Simulation summary

rhombohedral Zn3Ga2Se6 in No. 146 was studied in r²SCAN, where its density equals 5.10 g/cm³, its energy above competing phases equals 23 meV/atom and its cohesive energy equals 3.07 eV/atom.

CsH in I41md was studied in r²SCAN, where its density equals 3.56 g/cm³, its energy above competing phases equals 29 meV/atom and its cohesive energy equals 1.74 eV/atom. In experiments on CsH (Fm-3m), the cohesive energy is 82.7 kcal/mol (298 K). In experiments on CsH (rock salt, Fm-3m), the density is 3.41 g/cm³ (X-ray density).

orthorhombic Li3NbO4 in No. 63 was studied in r2SCAN+rVV10, where its density equals 4.06 g/cm³, its energy above competing phases equals 61 meV/atom and its cohesive energy equals 5.48 eV/atom.

CsTa3Te3 in P21/m was studied in r2SCAN+rVV10, where its density equals 8.18 g/cm³, its cohesive energy equals 5.32 eV/atom and its states at Fermi level equals 0.499 per eV per atom.

Within r²SCAN, BaCaSi4 in P-3m1 is found to have a density of 3.43 g/cm³, a cohesive energy of 4.21 eV/atom and a states at Fermi level of 0.203 per eV per atom.

Within r²SCAN, orthorhombic Cs3Pt2Ge2Br in No. 63 is found to have a density of 5.63 g/cm³, an energy above competing phases of 35 meV/atom, a cohesive energy of 3.64 eV/atom and a states at Fermi level of 0.17 per eV per atom.

Within r2SCAN+rVV10, LuSiI in P-3m1 is found to have a density of 6.99 g/cm³, an energy above competing phases of 41 meV/atom, a cohesive energy of 4.66 eV/atom and a states at Fermi level of 0.25 per eV per atom.

Within r²SCAN, trigonal GeMoN2S in No. 156 is found to have a density of 5.50 g/cm³, an energy above competing phases of -6 meV/atom and a cohesive energy of 4.92 eV/atom.

Within r2SCAN+rVV10, KZn4P3 in R-3m is found to have a density of 4.16 g/cm³, an energy above competing phases of -3 meV/atom and a cohesive energy of 2.68 eV/atom.

Within r²SCAN, orthorhombic ZrCu2Be3 in No. 65 is found to have a density of 5.87 g/cm³, an energy above competing phases of 36 meV/atom, a cohesive energy of 4.36 eV/atom and a states at Fermi level of 0.46 per eV per atom.

monoclinic MoNO3(AsO4) in No. 5 was studied in r2SCAN+D4, where its density equals 3.44 g/cm³ and its energy above competing phases equals 124 meV/atom.

Within rVV10, rhombohedral Ga2ZrCl6 in No. 148 is found to have a density of 3.04 g/cm³.

rhombohedral Ca2Ir3P in No. 166 was studied in r²SCAN, where its density equals 11.29 g/cm³, its energy above competing phases equals 163 meV/atom, its cohesive energy equals 5.50 eV/atom and its states at Fermi level equals 0.42 per eV per atom.

Within r²SCAN, tetragonal Ti2AuIn in No. 139 is found to have a density of 9.45 g/cm³, a cohesive energy of 4.20 eV/atom and a states at Fermi level of 0.646 per eV per atom.

Within r2SCAN+rVV10, chalcopyrite CdSiAs2 in I-42d is found to have a density of 5.09 g/cm³, an energy above competing phases of -48 meV/atom and a cohesive energy of 3.26 eV/atom. Measurements on it find a density of 5.12 g/cm³ (chalcopyrite, 298 K, X-ray).

Within r2SCAN+rVV10, tetragonal Sc2BeC2 in No. 139 is found to have a density of 3.23 g/cm³, an energy above competing phases of 81 meV/atom, a cohesive energy of 6.06 eV/atom and a states at Fermi level of 0.31 per eV per atom.